{"formula": "SnGe", "sg": "C2/m", "xc": "HSE06 hybrid DFT", "calculated E_g [eV]": 0.00}
{"formula": "Mg3Hg2ZnS6", "sg": "P3m1", "xc": "r2SCAN meta-GGA", "heat of formation [eV/atom]": -1.06}
{"formula": "NiRu2", "sg": "P-3m1", "xc": "optB88-vdW", "heat of formation [eV/atom]": 0.14}
{"formula": "Pb2C", "sg": "I-4m2", "xc": "r2SCAN meta-GGA", "cell length a [Å]": 3.666, "unit-cell parameter c [Å]": 22.31, "theoretical density [g/cm³]": 9.447, "avg. NN distance r_NN [Å]": 2.470}
{"formula": "Ba2CaAu", "sg": "P4/mmm", "case": "at the lattice parameters of Ba2SrAu", "xc": "BEEF-vdW", "density of states within about 0.2 eV of the Fermi energy [states/eV per atom]": 1.178, "mean magnitude of the group velocity on the Fermi surface [10⁵ m/s]": 3.020}
{"formula": "AgHg2InS4", "sg": "I-42m", "xc": "r2SCAN+SOC", "heat of formation [eV/atom]": -0.42}
{"formula": "Al3BP3Sb", "sg": "P3m1", "xc": "RPA@r2SCAN", "heat of formation [eV/atom]": -0.26}
{"formula": "Si7C", "sg": "Pm", "case": "at the lattice parameters of Ge7C", "xc": "LDA (VWN)", "calculated E_g [eV]": 0.00}
{"formula": "Al3GaN4", "sg": "P-43m", "xc": "RPA@r2SCAN", "energy relative to the composition-weighted average of GaN and AlN in their F-43m forms [meV per atom]": -0.177}
{"formula": "Cu3Au-type MnNi3", "case": "(001) plane strained biaxially by +0.8%", "xc": "HSE06 hybrid DFT", "min. optical phonon freq. at Γ (imag. as negative) [cm⁻¹]": 199.6}
{"formula": "ordered Zr0.5Ti1.5Pd", "sg": "Amm2", "xc": "LAK", "remark": "doubtful: it includes the strain energy of another functional's geometry", "heat of formation [eV/atom]": -0.34}
{"formula": "ordered W0.25Mo0.75", "sg": "P4/nmm", "xc": "DFT (PBEsol)", "volume per atom [Å^3/atom]": 15.4}
{"formula": "V4C", "sg": "I41/amd", "xc": "DFT-LDA", "density of states within about 0.2 eV of the Fermi energy [states/eV per atom]": 0.721}
{"formula": "NaLiCdO2", "sg": "C2/m", "case": "+2.25% biaxial strain in the (001) plane", "xc": "MACE-MPA-0 (machine-learned potential)", "remark": "without LO-TO splitting", "highest phonon wavenumber at q = 0 (without LO–TO splitting) [cm⁻¹]": 511}
{"formula": "K3Ag3As2", "sg": "R-3m", "xc": "DFT-LDA", "heat of formation [eV/atom]": -0.37}
{"formula": "InGa2B2As5", "sg": "R3m", "case": "pressure: 6 GPa", "xc": "r2SCAN+D3(BJ)", "calculated E_g [eV]": 0.00}
{"formula": "Cs4RbCuO2Se", "sg": "P4/mmm", "xc": "DFT (PBEsol)", "remark": "without LO-TO splitting", "highest phonon wavenumber at q = 0 (without LO–TO splitting) [cm⁻¹]": 617}
{"formula": "Ca2PtBi3", "sg": "R32", "xc": "BEEF-vdW", "remark": "doubtful: this method may have relaxed the cell to another structure than the given one", "density of states within about 0.4 eV of the Fermi energy [states/eV per atom]": 0.615}
{"formula": "CsRbTeF6", "sg": "P3", "case": "+1% biaxial strain in the (0001) plane", "xc": "vdW-DF3-opt1", "elastic strain energy [meV per atom]": 0.160, "avg. in-plane stress (+ = tension) [GPa]": 0.139}
{"formula": "Ta3IrNi2", "sg": "P4/mmm", "xc": "r2SCAN meta-GGA", "cell length a [Å]": 2.812, "unit-cell parameter c [Å]": 11.16, "theoretical density [g/cm³]": 16.05, "avg. NN distance r_NN [Å]": 2.706, "average distance d_avg from Ta to the 12 nearest atoms [Å]": 2.752}
{"formula": "delta-GaSe", "sg": "P63mc", "case": "+1% uniaxial strain along [1-100]", "xc": "r2SCAN+D3(BJ)", "cell length a [Å]": 3.781, "unit-cell parameter c [Å]": 32.12, "theoretical density [g/cm³]": 4.999, "avg. NN distance r_NN [Å]": 2.444, "shortest Se–X distance (X in the first shell) [Å]": 2.457, "maximum first-shell Se–neighbour separation r_max [Å]": 2.465, "experiment": "unstrained GaSe (hexagonal): density 5.03 g/cm³ (300 K); unstrained GaSe (δ, P63mc): a = 3.755, c = 31.99 Å (single crystal, X-ray diffraction)"}
{"formula": "SrV2PdS8", "sg": "P-3", "xc": "PET-MAD-S 1.6 (machine-learned potential)", "B_0 [GPa]": 42}
{"formula": "SnSi4Ge2C", "sg": "Pm", "case": "(001) plane strained biaxially by +1%", "xc": "DFT (PBEsol)", "remark": "without LO-TO splitting", "highest phonon wavenumber at q = 0 (without LO–TO splitting) [cm⁻¹]": 742}
{"formula": "Pt2Mo-type MoNi2", "sg": "Immm", "case": "-4.5% (001) biaxial strain, out-of-plane dimension fixed", "xc": "DFT-LDA", "density of states within about 0.2 eV of the Fermi energy [states/eV per atom]": 0.618, "mean magnitude of the group velocity on the Fermi surface [10⁵ m/s]": 4.147}